{"compound": "pristine amorphous InGaZnO₄ surface", "system": "etch step CH3Cl(g) → CH3 (on 1 O) + Cl (on 2 Zn) (CH3Cl breaking its C-Cl bond), surface unit cell of 1.16 nm²", "method": "r2SCAN+rVV10", "remark": "one patch of a glass that a learned potential made", "interatomic Cl-C distance in the activated complex (bond cleaved by the reaction) [Å]": 2.26, "lower-bound estimate of the imaginary harmonic frequency at the transition state [cm^-1]": 417}
{"compound": "SiO₂ (amorphous, 4.1 surface OH per nm²)", "system": "surface O atom (bonded to N of the adsorbate; 0.3 Å above the adsorbate-free surface's top heavy atom) beside reacted NF3 (split into FNO (with O from the slab, with no bond to the surface) and 2 × F (on Si)), 0.69 nm⁻² coverage", "method": "r2SCAN ΔSCF on r2SCAN+rVV10 geometries", "remark": "its lab check passed, but had no case like this; one small patch, and a learned potential made the glass; the surface is metastable, as it has a lower form; other products may be lower; less sure, as electrons probably drifted into a level that the hole pulls down", "O 1s BE (vs. E_vac of the adsorbate-free surface, one-point calibration to experiment) [eV]": 542.49, "O 1s CLS relative to the substrate component [eV]": 4.29, "final-state (screening) contribution to the O 1s binding energy shift from the substrate line [eV]": -0.45}